Computed values

## SiCH3 on Ni-terminated δ-Ni2Si(100) (b < a < c setting) with 2.9 PF3 nm⁻² preadsorbed, supercell area of 1.05 nm²
rev-vdW-DF2 results
shortest Si–Ni bond length between adsorbate and surface: 2.34 Å
shortest Si(adsorbate)–Si(surface) bond length: 2.51 Å
adsorbate C–H bond length: 1.10 Å
adsorbate C–Si bond length: 1.89 Å